Calculated properties

| Formula | Case | Theory | Remark | Result |
|---|---|---|---|---|
| antipolar orthorhombic Pbca Hf0.5Zr0.5O2 with a silver cation fraction of 6.25% and a compensating oxygen-vacancy concentration of 4.69% of O sites | stress-free, one quasi-random Hf15Zr15Ag2O61 cell | r2SCAN+rVV10 | not checked against measurements | energy difference from the polar Pca2_1 phase, E − E(Pca2_1) -12.7 meV per formula unit |
| one HF molecule on free-standing graphene with a trivacancy | in its physisorption well | RPBE-D3(0) on r2SCAN+rVV10 geometries | the molecule can also react with the sheet | total spin magnetic moment 1 μ_B |
| pristine Mo(110) | F atom (bonded to Ti) of intact adsorbed TiF4, coverage 0.89 per nm² | PBEsol ΔSCF on r2SCAN+rVV10 geometries | not checked against measurements | ΔBE(F 1s) vs. F bonded to Ti in TiF4(g) (adsorbate-free surface work function Φ added) -3.99 eV |
| gas-phase ligand metathesis Nb(N(CH3)2)5 + BH3 → NbH(N(CH3)2)4 + BH2N(CH3)2 | - | ωB97M-V//ωB97X-D3(BJ) | not checked against measurements | 298 K reaction enthalpy -109.1 kJ/mol; Gibbs free energy change for the reaction at 100 °C and 1 bar -126.4 kJ/mol; Gibbs free energy change for the reaction at 200 °C and 1 bar -130.1 kJ/mol; Gibbs free energy change for the reaction at 300 °C and 1 bar -133.6 kJ/mol; Gibbs free energy change for the reaction at 400 °C and 1 bar -136.8 kJ/mol |
| amorphous Ga-Zn mixed oxide with a molar Ga-to-Zn ratio of 2:1 | O atom (bonded to 2 Ga and 1 Zn; 2.55 Å from the defect) at an O vacancy with one H 2.3 Å away (charge -1; as H on metal; the missing O was bonded to 2 Ga and 1 Zn; the metals nearest to the vacant site are Zn at 1.2 Å, Ga at 1.7 Å, Ga at 2.5 Å, Ga at 3.0 Å and Ga at 3.1 Å) | LAK on r2SCAN geometries | such values missed their lab check; a learned potential made the glass; metals trap two of the electrons | ¹⁷O quadrupole coupling C_Q (eQV_zz/h) 5.05 MHz |
| anatase TiO2 | Ni atom occupying a Ti lattice site, charge -2, spin 1, about D2d symmetry, nucleus: Ni with 6 O at 2.01 to 2.09 Å, part of the defect and with the most spin | r2SCAN on HSE06 geometries | transition-metal guests' couplings missed their lab check; the orbital term is left out, and may be large | ⁶¹Ni anisotropic hyperfine interaction constant b (A∥ = a + 2b) 0.18 MHz |
| bixbyite In2O3 | Ga atom occupying an In lattice site neighboring an In vacancy, on the In site with 6 O neighbours at a mean 2.19 Å and the In site with 6 O neighbours at a mean 2.19 Å, net spin 0 μB at charge -1 and 1 μB at charge -2, in a metastable form at charge -1 | DD-r2SCAN | a lower electronic state was found; one charge is never the lowest (negative U); one vibration describes it poorly; the host also self-traps holes; such barriers missed their lab check, and real ones can be far lower | classical barrier for hole capture at charge state -2 (configuration-coordinate diagram) 0.12 eV |
| N2H4(a) → NH2NH(a) + H(a) on the Ru(0001) surface with a preadsorbed fluorine density of 11.8 atoms/nm² | A = 1.02 nm² | rev-vdW-DF2 | this method missed its lab check on clean surfaces' barriers; the barrier may be too high, as the path starts above the reactants' lowest state; any barrier to entering the layer is left out | transition-state energy relative to the gas-phase reactant -0.78 eV |
| In-Ga-Zn oxide (amorphous, 1:1:2 metal atomic ratio) | O atom (of a hydroxyl; neighbours Zn at 2.03 Å (which has 4 O), Zn at 2.11 Å (5 O), In at 2.18 Å (6 O); H at 0.983 Å; 0.98 Å from the defect) at interstitial H (charge +1; as a hydroxyl; nearest metals In at 2.5 Å, Zn at 2.5 Å, Zn at 2.5 Å, Ga at 2.9 Å and In at 3.2 Å), 1 eV broadening, energy scale calibrated to ZnO's measured peak | LAK with a full core hole on r2SCAN geometries | such values missed their lab check; a learned potential made the glass | photon energy at which the O K-edge absorption cross section first reaches 0.25 Mb 533.84 eV; center of mass of the O K-edge XAS spectrum between 528 and 548 eV 539.15 eV; oxygen K-shell absorption peak energy Ep (only peak) 536.0 eV |
| amorphous In-Ga mixed oxide with a molar In-to-Ga ratio of 1:5 | Ga atom (neighbours O at 1.87, 1.87 and 1.91 Å; H at 1.62 Å; nearest metal Ga at 2.98 Å; 1.62 Å from the defect) at an O vacancy holding one H (charge -1; as H on metal; the missing O was bonded to 3 Ga; nearest metals Ga at 1.8 Å, Ga at 1.8 Å, Ga at 2.6 Å, Ga at 3.4 Å and Ga at 3.5 Å) | r2SCAN ΔSCF | not checked against measurements; a learned potential made the glass; metals trap two of the electrons, and in HSE06 such forms are almost never as stable as charge +1; includes a lasting rearrangement of the glass; without the cell's charged background, about 0.2 eV higher per unit of positive charge | Ga 2p core-level shift (CLS) from the mean Ga binding energy in the pristine film 0.54 eV |
| product complex (PC) for the silylation ReCl5(g) + Si2H6(g) → Re(SiH3)Cl4(g) + SiH3Cl(g) | triplet | ωB97X-V | - | r_Si–Cl (bond formed during the reaction) 2.13 angstrom; Si-Cl Mayer bond order (bond formed by the reaction) 0.89 |
| 2H-AlN | Sn atom occupying an Al lattice site, charge 0, spin 1/2, about Cs symmetry, nucleus: Al with 4 N at 1.89 to 1.90 Å, 5.22 Å from the atom with the most spin | r2SCAN on HSE06 geometries | this charge is never the stable one | ²⁷Al quadrupolar coupling constant 1.80 MHz; site spin magnetisation (Voronoi-cell integration) 0.003 electrons |